First-principles data

Task: estimate the HSE06 result for VGaF6 [R-3] (remark: without LO-TO splitting).
Answer: top zone-centre optical mode 667 cm⁻¹

Q: What does r2SCAN give for Be3Hg2ZnS6 [P3m1] (-2.4% isotropic strain within the (0001) plane) (remark: without LO-TO splitting)?
A: The top zone-centre optical mode is 655 cm⁻¹.

Q: What does r2SCAN+rVV10 give for Ni4TeS3 [Pm] (remark: without LO-TO splitting)?
A: The top zone-centre optical mode is 364 cm⁻¹.

Q: What does PET-OMAD-S (machine-learned potential) give for Cs2PdTe2 [Immm] (remark: without LO-TO splitting)?
A: The top zone-centre optical mode is 198 cm⁻¹.